First-principles data

Formula & System & Functional & Remark & Solute segregation energy to the energetically preferred site from a substitutional site in bulk TiSi$_{2}$ (negative if bound) [eV] \\
\hline
P_Ti substitutional defect at the (101) twin boundary in C54-type TiSi$_{2}$ & one solute per 0.80 nm² of boundary, lattice parameters ordered a < b < c & PBEsol & not checked against measurements & -0.54 \\